H_i defect in amorphous In-Si-Zn oxide, cation ratio In:Si:Zn = 3:1:2, charge state -1, OH group bound to Zn (1.90 Å) and In (2.11 Å) through O, H···O distance to the next O 1.63 Å; DFT (r2SCAN) (remark: a learned potential made the glass; this method's wavenumbers just missed their lab check); harmonic O-H stretch wavenumber 3148 cm-1; O-H bond length 0.992 Å; Bader charge of H 0.61 e
diamond cubic Si (space group Fd-3m), Se on Si's site next to interstitial O, charge +1, spin 1/2, about Cs symmetry, nucleus: Se with 4 Si at 2.43 to 2.59 Å, part of the defect, 2.59 Å from the atom with the most spin; hybrid DFT (HSE06) (remark: probably depends on the cell's size; the isotropic part lacks core polarization; in a test radical the isotropic part was over 25% off the all-electron value); principal ⁷⁷Se hyperfine value (smallest in size) 1525 MHz; principal ⁷⁷Se hyperfine value (middle in size) 1548 MHz; principal ⁷⁷Se hyperfine value (largest in size) 1564 MHz
near-interface W_Si in the SiO2/Si3N4 system, 1.2 Å into the amorphous SiO2 from interface 2, at a site bonded to 1 N + 3 O, Fermi level at the VBM of amorphous Si3N4, against bcc W and Si; hybrid DFT (HSE06) (remark: one site in one model; a hybrid's energy for a metal is a doubtful reference; not checked against measurements); formation energy (charge +2) 3.07 eV; formation energy (charge +1) 2.71 eV; formation energy (charge 0) 4.48 eV
HfF4(100) with an extra HfF4 formula unit, reaction Hf* + 4 F* + CH3OH(g) → HfF3(OCH3)(g) + HF(g) at the added Hf atom (originally bonded to 6 F), cell area 1.52 nm²; r²SCAN+rVV10 (remark: this method missed its lab check on which materials etch); overall reaction energy per atom removed 2.48 eV
amorphous In-Zn-O with In:Zn = 1:1, Zn atom (bonded to 4 O; 2.53 Å from the defect) at interstitial H (charge +1; as a hydroxyl; nearest metals Zn at 2.5 Å, Zn at 2.5 Å, In at 2.6 Å, Zn at 2.9 Å and Zn at 2.9 Å); LAK on r²SCAN geometries (remark: such values missed their lab check; a learned potential made the glass); quadrupole coupling C_Q of ⁶⁷Zn -23.6 MHz
wurtzite GaN (space group P6_3mc), Zn–vacancy defect pair (Zn_{Ga}–Va_{Ga}), spin state with total moment 2 μB for defect charge 0 and 3 μB for defect charge -1, metastable form of the defect at charge 0; hybrid DFT (HSE06) (remark: the same atoms are lower as another defect; may be a broken-symmetry spin state; the spin is unsure; such values missed their lab check); relaxation energy (charge 0, from the geometry of charge -1) 0.53 eV; Huang Rhys factor (charge 0, from the geometry of charge -1) 13; effective phonon energy (charge 0, along the 0/-1 configuration coordinate) 33 meV; relaxation energy (charge -1, from the geometry of charge 0) 0.41 eV; Huang Rhys factor (charge -1, from the geometry of charge 0) 10; effective phonon energy (charge -1, along the 0/-1 configuration coordinate) 30 meV
cubic SrTiO3 (Pm-3m) doped with W on 3.7% of the Ti sites (6.2×10²⁰ cm⁻³), without spin-orbit coupling, periodic arrangement of neutral dopant atoms, undoped bulk r2SCAN cell dimensions; DFT (r2SCAN) (remark: not checked against measurements); shift on doping of the lowest level into which the conduction band edge splits -0.046 eV; spectral weight of the lowest level into which the conduction band edge splits 70 %; shift on doping of the second-lowest level into which the conduction band edge splits 0.114 eV; spectral weight of the second-lowest level into which the conduction band edge splits 28 %
CH3CH(CH3)OH* → CH3CH(CH3)O* + H* on Rh(111) already carrying 6.0 × 10¹⁴ Cl adatoms/cm², A = 1.01 nm²; RPBE//rev-vdW-DF2 (remark: the reactant is unbound in this method, so this means little); activation barrier from the adsorbed reactant 1.29 eV
α-As2Te3, Re on the As site, 4i site, CN = 6 (Te), mean d = 2.87 Å; hybrid DFT (HSE06) (remark: this charge state isn't settled); distance from the Re atom to its nearest neighbour, Te (charge +3) 2.56 Å; displacement of the Re atom from the lattice site (charge +3) 0.06 Å; distance from the Re atom to its nearest neighbour, Te (charge +1) 2.65 Å; displacement of the Re atom from the lattice site (charge +1) 0.11 Å; distance from the Re atom to its nearest neighbour, Te (charge 0) 2.67 Å; displacement of the Re atom from the lattice site (charge 0) 0.16 Å
the gas-phase protolysis ZrHF3 + H2 → ZrH2F2 + HF; collision-limit rate theory on PW6B95-D3(BJ)//ωB97X-D3(BJ) (remark: the same calculation in ωB97M-V missed its lab check on rates; no saddle was found, and the real rate may be far lower); log10 of an upper bound on the rate constant in cm³ molecule⁻¹ s⁻¹ (100 °C, high-pressure limit) -39.2; log10 of an upper bound on the rate constant in cm³ molecule⁻¹ s⁻¹ (200 °C, high-pressure limit) -32.5; log10 of an upper bound on the rate constant in cm³ molecule⁻¹ s⁻¹ (300 °C, high-pressure limit) -28.2; log10 of an upper bound on the rate constant in cm³ molecule⁻¹ s⁻¹ (400 °C, high-pressure limit) -25.2
ZrN (space group Fm-3m), shear plane (110), shear direction [1-10], constant isotropic confining pressure 4 GPa, all other stresses relaxed, stress and strain zeroed after pressurization; DFT (r2SCAN) (remark: past the first instability in r2SCAN); strain enthalpy (at 14% shear strain) 155.0 meV/atom; strain enthalpy (at 17.5% shear strain) 228.0 meV/atom; strain enthalpy (at 21% shear strain) 302.2 meV/atom; strain enthalpy (at 24.5% shear strain) 374.7 meV/atom
an O vacancy with added H near the interface of amorphous Al2O3 on amorphous SiO2, 0.5 Å into the amorphous SiO2 from interface 1; DFT (r2SCAN) (remark: one site in one model; shallow levels aren't counted; the passivant doesn't stay bonded at the defect; includes a wider rearrangement of the stack; its depth differs with its charge); stable charge with the Fermi level at the VBM of amorphous Al2O3 3 e; stable charge with the Fermi level at the CBM of amorphous Al2O3 -1 e
In on Si's site near the interface of amorphous SiO2 on amorphous InGaZnO4, 0.9 Å into the amorphous SiO2 from interface 2, at a site bonded to 4 O, Fermi level at the VBM of amorphous InGaZnO4, against tetragonal In and Si; DFT (r2SCAN) (remark: one site in one model; includes a wider rearrangement of the stack; not checked against measurements); formation energy (charge 0) 5.58 eV; formation energy (charge -1) 5.68 eV
reaction H2O2* → 2 OH* on Ir(111) precovered with 2.5 Me-amd per nm², 1.61 nm² cell, Me-amd: N,N'-dimethylacetamidinate; rev-vdW-DF2 (remark: this method missed its lab check on clean surfaces' barriers); activation barrier from the adsorbed reactant 0.14 eV; reverse activation barrier from the separately adsorbed products 2.37 eV
MoBr3–Br bond-breaking step MoBr4* → MoBr3* + Br* on Si-terminated Mo3Si(110) with 3.7 N(CH3)2 nm⁻² preadsorbed, A = 1.35 nm²; harmonic transition-state theory on r²SCAN+rVV10//rev-vdW-DF2 (remark: the same calculation in rev-vdW-DF2 missed its lab check on clean surfaces' barriers; the layer rearranges into a higher form than its reference, and a lower one may exist; the search may have missed a lower arrangement of the layer; any barrier to entering the layer is left out; may be too fast, as any rise to the separated fragments isn't counted); log10 of the reaction probability per collision from the gas (300 °C, if the layer doesn't block it) 0.0
ligand exchange [Cu(H2O)6]²⁺ + C8H4O4²⁻ ⇄ [Cu(C8H4O4)(H2O)4]⁰ + 2 H2O in aqueous medium, ligand, in any protonation state: phthalate; PBE0-D3(BJ)/SMD//B3LYP-D4 with 12 explicit outer waters (remark: the same calculation in ωB97M-V/SMD missed its lab check; the method's mean absolute error on like measurements is 3.3 log units); log10 of the binding constant at 25 °C 8.0
Co(CH2CHCH2)(CO)3* → Co(CH2CHCH)(CO)3* + H* on I-precovered, Si-terminated CoSi2(111) (6.1 I/nm²), A = 1.49 nm²; rev-vdW-DF2 (remark: this method missed its lab check on clean surfaces' barriers; the barrier may be far too high, as the path may not begin at the reactant's lowest pose; the layer rearranges into a higher form than its reference, and a lower one may exist; the search may have missed a lower arrangement of the layer; it binds differently on the clean surface); energy of the transition state less that on the clean surface, both relative to the gas 1.65 eV
SiH2(NEt2)2 adsorbed on a free monolayer of WS2, molecularly adsorbed at 0.72 per nm²; r²SCAN+rVV10; deformation energy of the surface 0.00 eV; deformation energy of the adsorbate 0.07 eV; interaction energy of the deformed adsorbate and surface -0.74 eV; nonlocal dispersion term of the adsorption energy -0.60 eV
Pt(111)/w-Al0.67Sc0.33N(0001)/Pt(111) capacitor in short circuit, 8 cation planes, zigzag-chain alloy, strained fcc platinum electrodes, atomically sharp interfaces, single domain, W interlayer substituting the first metal plane of the top electrode, polarization pointing toward the top electrode; PBEsol with a finer k-mesh on r²SCAN+rVV10 geometries (remark: the same calculation in HSE06 missed its lab check; an electrode reconstructed); electron barrier (interface that the polarization points away from) 1.50 eV; electron barrier (interface that the polarization points toward) 1.26 eV; hole barrier (interface that the polarization points away from) 1.26 eV; hole barrier (interface that the polarization points toward) 1.50 eV
zinc-blende ZnS, P on the S site, charge +3, atom: Zn with 3 S at 2.20 to 2.61 Å and 1 P at 2.35 Å, 2.4 Å from the defect; DFT (r2SCAN); Bader charge of Zn (ground state) 0.86 e; change in the Bader charge of Zn (from the perfect crystal) -0.08 e
near-interface Ga vacancy, Al2O3 on As-terminated (001) In0.5Ga0.5As, 8.4 Å deep in In0.5Ga0.5As at the lower interface 2, As-terminated In0.5Ga0.5As(001)/Al2O3, 4 As neighbours; HISS (remark: one site in one model; a metastable level in HSE06; the same calculation in HSE06 missed its lab check); transition level above valence band of In0.5Ga0.5As (-1/-2) 0.40 eV; transition level above valence band of In0.5Ga0.5As (-2/-3) 0.72 eV
a-InGaZnO (In:Ga:Zn = 4:1:1), O atom (bonded to 3 In and 1 Zn; to 4 In and 1 Zn without the defect; 2.87 Å from the defect) at an O vacancy holding one H (charge -1; as H on metal; the missing O was bonded to 4 In; nearest metals In at 1.6 Å, In at 2.0 Å, In at 2.3 Å, In at 2.7 Å and In at 3.8 Å); DFT (r2SCAN) (remark: such values missed their lab check; a learned potential made the glass; it may ionize in a larger cell; metals trap two of the electrons, and in HSE06 such forms are almost never as stable as charge +1); quadrupole coupling C_Q of ¹⁷O 0.57 MHz; field-gradient asymmetry η 0.14
4H-SiC (space group P6_3mc), complex of Mg on the Si site and vanadium on the Si site, 4H polytype, charge -1, on the Si site with 4 C at 1.88 to 1.89 Å and the Si site with 4 C at 1.89 to 1.90 Å, atom: C with 1 V at 1.82 Å, 2 Si at 1.86 Å and 1 Mg at 2.14 Å, 1.8 Å from the defect; DFT (r2SCAN); Bader charge of C (ground state) -2.15 e; change in the Bader charge of C (from the perfect crystal) 0.58 e
a-InGaZnO (In:Ga:Zn = 1:2:1), Ga atom (bonded to 5 O; 3.43 Å from the defect) at interstitial H (charge -1; as H on metal; nearest metals Ga at 1.5 Å, Ga at 2.6 Å, Ga at 2.8 Å, Ga at 3.4 Å and Zn at 3.4 Å); HSE06 on r²SCAN geometries (remark: such values missed their lab check; a learned potential made the glass; usually not the lowest form at this charge; includes a lasting rearrangement of the glass); quadrupole coupling C_Q of ⁷¹Ga 9.9 MHz
Ge(111):Cl (1 ML Cl on the top Ge atoms) after adsorption of 1.6 O per nm², reaction O(g) → O(surface), cell area 1.25 nm²; RPBE//r²SCAN+rVV10 (remark: r2SCAN+rVV10 missed its lab check on metals; a rebuilt layer, which a real surface needn't reach); mean reaction energy (from zero up to this coverage) -4.19 eV
V2AlC (space group P6_3/mmc), Ni interstitial migration; PBEsol on r²SCAN geometries (remark: not checked against measurements); migration barrier (within the (001) plane) 0.72 eV; upper bound on the migration barrier (in all three dimensions) 6.18 eV; solution energy at the highest saddle (against bulk Ni) 2.16 eV
Ni (space group Fm-3m), freestanding 1.73-nm-thick (100)-oriented thin film, 10-layer slab; DFT (PBEsol) (remark: a lower magnetic state may have been missed); density of states at the Fermi level 1.69 states/(eV atom)
GaN (wurtzite), Be content 4.17% and Sn content 4.17% of cation sites, zero stress, single Ga44Be2Sn2N48 SQS, homogeneous polarization switching via the nonpolar h-BN-like phase; DFT (LDA) (remark: not checked against measurements); switching barrier 463.0 meV per formula unit; energy of the reversed state relative to the start, with the dopants left in place 0.0 meV per formula unit; spontaneous polarization (half the charge switched along c) 136.5 μC/cm²
silicon vacancy close to the Si(111)/SiO2 interface, 3.8 Å into the Si from interface 2, Si coordination 4; hybrid DFT (HSE06) (remark: one site in one model; the defect moves or rebonds away from this site; a nearby site is lower; a lower state of another sort isn't counted; includes a wider rearrangement of the stack; this method missed its lab check; includes rebonding); mass-weighted displacement ΔQ between the charge states (+2/0) 15.7 amu^½ Å
HfO2/SiO2 on Si(110), O atom (bonded to 2 Si at 1.63 to 1.64 Å with an angle of 136°; 5.8 Å from the defect's centre; 1.5 Å into the amorphous SiO2 from the SiO2/HfO2 interface nearest the channel's lower face) at interstitial H (charge +1; 0.2 Å into the amorphous SiO2 from the SiO2/HfO2 interface nearest the channel's lower face) in a stack; r²SCAN ΔSCF on HSE06 geometries (remark: atoms' shifts narrowly missed their lab check; one small model of the interface); core-level O 1s binding-energy shift (relative to the same atom without the defect) 0.10 eV
interstitial O in amorphous In-Ga-Zn oxide (In:Ga:Zn = 5:1:3), Fermi level at the conduction band minimum, against ½O2; DD-PBE0 (remark: a learned potential made the glass; not checked against measurements, and a related check on crystals missed); standard deviation over sites of the formation energy (charge -2) 0.38 eV
Fe adatom on Ru(0001); RPBE (remark: the same calculation in r2SCAN+rVV10 missed its lab check on barriers); hopping diffusion barrier in the easiest direction 0.250 eV